Q: What does transition-state theory with Eckart tunneling on r2SCAN-D4//ωB97X-D3(BJ) give for the ligand redistribution SnCl4(g) + Al(C2H5)3(g) → Sn(C2H5)Cl3(g) + Al(C2H5)2Cl(g) (remark: not checked against measurements; overstated, as the saddle lies below the reactants)?
A: The log10 of the high-pressure-limit rate constant (cm³ molecule⁻¹ s⁻¹) at 100 °C is -14.2, the log10 of the high-pressure-limit rate constant (cm³ molecule⁻¹ s⁻¹) at 200 °C is -14.5, the log10 of the high-pressure-limit rate constant (cm³ molecule⁻¹ s⁻¹) at 300 °C is -14.6 and the log10 of the high-pressure-limit rate constant (cm³ molecule⁻¹ s⁻¹) at 400 °C is -14.7.

Q: What does transition-state theory with Eckart tunneling on r2SCAN-D4//ωB97X-D3(BJ) give for the bimolecular gas-phase abstraction step SiH3 + BCl3 → SiH3Cl + BCl2?
A: The log10 of the high-pressure-limit rate constant (cm³ molecule⁻¹ s⁻¹) at 100 °C is -18.3, the log10 of the high-pressure-limit rate constant (cm³ molecule⁻¹ s⁻¹) at 200 °C is -17.2, the log10 of the high-pressure-limit rate constant (cm³ molecule⁻¹ s⁻¹) at 300 °C is -16.5 and the log10 of the high-pressure-limit rate constant (cm³ molecule⁻¹ s⁻¹) at 400 °C is -15.9.

Q: What does transition-state theory with Eckart tunneling on r2SCAN-D4//ωB97X-D3(BJ) give for the gas-phase reaction Al(CH3)3 + cyclo[NHSiH2NHSiH2] → Al(NHSiH2NHSiH2CH3)(CH3)2 (second reactant: a molecular model of a silazane ring of two Si; surface modeled: silicon nitride) (remark: not checked against measurements; a structure keeps a stray imaginary mode; overstated, as the saddle lies below the reactants)?
A: The log10 of the high-pressure-limit rate constant (cm³ molecule⁻¹ s⁻¹) at 100 °C is -10.9, the log10 of the high-pressure-limit rate constant (cm³ molecule⁻¹ s⁻¹) at 200 °C is -11.8, the log10 of the high-pressure-limit rate constant (cm³ molecule⁻¹ s⁻¹) at 300 °C is -12.4 and the log10 of the high-pressure-limit rate constant (cm³ molecule⁻¹ s⁻¹) at 400 °C is -12.8.

Task: estimate the transition-state theory with Eckart tunneling on PBE0-D3(BJ)//ωB97X-D3(BJ) result for the gas-phase abstraction Ir(EtCp)(chd) + H → Ir(cyclo[CH2CHCHCHCHCH])(EtCp) + H2 (chd: 1,3-cyclohexadiene) (remark: not checked against measurements).
Answer: log10 of the high-pressure-limit rate constant (cm³ molecule⁻¹ s⁻¹) at 100 °C -11.5, log10 of the high-pressure-limit rate constant (cm³ molecule⁻¹ s⁻¹) at 200 °C -11.4, log10 of the high-pressure-limit rate constant (cm³ molecule⁻¹ s⁻¹) at 300 °C -11.2 and log10 of the high-pressure-limit rate constant (cm³ molecule⁻¹ s⁻¹) at 400 °C -11.1

Q: What does transition-state theory with Eckart tunneling on ωB97M-V//ωB97X-D3(BJ) give for the gas-phase reaction HfCp2Cl2 + cyclo[NHSiH2NHSiH2] → Hf(NHSiH2NHSiH2Cl)Cp2Cl (second reactant: a molecular model of a silazane ring of two Si; surface modeled: silicon nitride) (remark: not checked against measurements; a structure keeps a stray imaginary mode)?
A: The log10 of the high-pressure-limit rate constant (cm³ molecule⁻¹ s⁻¹) at 100 °C is -18.7, the log10 of the high-pressure-limit rate constant (cm³ molecule⁻¹ s⁻¹) at 200 °C is -18.3, the log10 of the high-pressure-limit rate constant (cm³ molecule⁻¹ s⁻¹) at 300 °C is -18.0 and the log10 of the high-pressure-limit rate constant (cm³ molecule⁻¹ s⁻¹) at 400 °C is -17.7.

Task: estimate the transition-state theory with Eckart tunneling on ωB97M-V//ωB97X-D3(BJ) result for the metathesis reaction MoCl5(g) + SiH3N(CH3)2(g) → Mo(N(CH3)2)Cl4(g) + SiH3Cl(g) (remark: not checked against measurements; overstated, as the saddle lies below the reactants).
Answer: log10 of the high-pressure-limit rate constant (cm³ molecule⁻¹ s⁻¹) at 100 °C -17.9, log10 of the high-pressure-limit rate constant (cm³ molecule⁻¹ s⁻¹) at 200 °C -17.7, log10 of the high-pressure-limit rate constant (cm³ molecule⁻¹ s⁻¹) at 300 °C -17.5 and log10 of the high-pressure-limit rate constant (cm³ molecule⁻¹ s⁻¹) at 400 °C -17.3

Q: What does transition-state theory with Eckart tunneling on CCSD(T)//ωB97X-D3(BJ) give for the gas-phase addition of Si2H6 to MoO2Br2 to form MoO(SiH3O)(SiH3)Br2 (remark: not checked against measurements; may be far slower at low pressure; its basis overbinds saddles with such heavy atoms, so the barrier is probably too low)?
A: The log10 of the high-pressure-limit rate constant (cm³ molecule⁻¹ s⁻¹) at 100 °C is -35.3, the log10 of the high-pressure-limit rate constant (cm³ molecule⁻¹ s⁻¹) at 200 °C is -31.0, the log10 of the high-pressure-limit rate constant (cm³ molecule⁻¹ s⁻¹) at 300 °C is -28.2 and the log10 of the high-pressure-limit rate constant (cm³ molecule⁻¹ s⁻¹) at 400 °C is -26.2.

Q: What does transition-state theory with Eckart tunneling on PW6B95-D3(BJ)//ωB97X-D3(BJ) give for the gas-phase ligand exchange MoH2Cp2 + SiH3N(CH3)2 → MoH(N(CH3)2)Cp2 + SiH4 (remark: not checked against measurements; part of the path wasn't followed, so the barrier may be higher)?
A: The log10 of the high-pressure-limit rate constant (cm³ molecule⁻¹ s⁻¹) at 100 °C is -47.2, the log10 of the high-pressure-limit rate constant (cm³ molecule⁻¹ s⁻¹) at 200 °C is -40.7, the log10 of the high-pressure-limit rate constant (cm³ molecule⁻¹ s⁻¹) at 300 °C is -36.4 and the log10 of the high-pressure-limit rate constant (cm³ molecule⁻¹ s⁻¹) at 400 °C is -33.3.

Q: What does transition-state theory with Eckart tunneling on ωB97M-V//ωB97X-D3(BJ) give for the gas-phase abstraction Ru(CH2CHCHCH2)(PhEt) + CH3 → Ru(cyclo[C(CHCH3)CHCHCHCHCH])(CH2CHCHCH2) + CH4 (PhEt: ethylbenzene) (remark: not checked against measurements)?
A: The log10 of the high-pressure-limit rate constant (cm³ molecule⁻¹ s⁻¹) at 100 °C is -18.1, the log10 of the high-pressure-limit rate constant (cm³ molecule⁻¹ s⁻¹) at 200 °C is -17.2, the log10 of the high-pressure-limit rate constant (cm³ molecule⁻¹ s⁻¹) at 300 °C is -16.5 and the log10 of the high-pressure-limit rate constant (cm³ molecule⁻¹ s⁻¹) at 400 °C is -16.0.

Task: estimate the transition-state theory with Eckart tunneling on ωB97M-V//ωB97X-D3(BJ) result for the gas-phase reaction SiCl(CH3)3 + cyclo[OSiH2OSiH2] → Si(CH3)3(OSiH2OSiH2Cl) (second reactant: a molecular model of a siloxane ring of two Si; surface modeled: silica) (remark: not checked against measurements).
Answer: log10 of the high-pressure-limit rate constant (cm³ molecule⁻¹ s⁻¹) at 100 °C -24.5, log10 of the high-pressure-limit rate constant (cm³ molecule⁻¹ s⁻¹) at 200 °C -22.4, log10 of the high-pressure-limit rate constant (cm³ molecule⁻¹ s⁻¹) at 300 °C -21.1 and log10 of the high-pressure-limit rate constant (cm³ molecule⁻¹ s⁻¹) at 400 °C -20.1

Task: estimate the transition-state theory with Eckart tunneling on r2SCAN-D4//ωB97X-D3(BJ) result for the ligand redistribution CrO2Cl2(g) + Al(CH3)3(g) → CrO2(CH3)Cl(g) + Al(CH3)2Cl(g) (remark: not checked against measurements).
Answer: log10 of the high-pressure-limit rate constant (cm³ molecule⁻¹ s⁻¹) at 100 °C -14.8, log10 of the high-pressure-limit rate constant (cm³ molecule⁻¹ s⁻¹) at 200 °C -15.0, log10 of the high-pressure-limit rate constant (cm³ molecule⁻¹ s⁻¹) at 300 °C -15.0 and log10 of the high-pressure-limit rate constant (cm³ molecule⁻¹ s⁻¹) at 400 °C -15.0

Task: estimate the transition-state theory with Eckart tunneling on PW6B95-D3(BJ)//ωB97X-D3(BJ) result for the gas-phase reaction MoH2Cp2 + SiH3OSiOSiH3 → MoH(SiH(OSiH3)2)Cp2 (second reactant: a molecular model of a twofold Si, which is a silylene; surface modeled: silica) (remark: not checked against measurements).
Answer: log10 of the high-pressure-limit rate constant (cm³ molecule⁻¹ s⁻¹) at 100 °C -15.2, log10 of the high-pressure-limit rate constant (cm³ molecule⁻¹ s⁻¹) at 200 °C -15.3, log10 of the high-pressure-limit rate constant (cm³ molecule⁻¹ s⁻¹) at 300 °C -15.4 and log10 of the high-pressure-limit rate constant (cm³ molecule⁻¹ s⁻¹) at 400 °C -15.4